{"formula": "cuprite red copper oxide", "case": "Sb dopant on a Cu site, sublattice concentration 1/16", "xc": "DFT-LDA", "remark": "doubtful: it includes the strain energy of another functional's geometry", "energy of substitution [eV]": 0.89}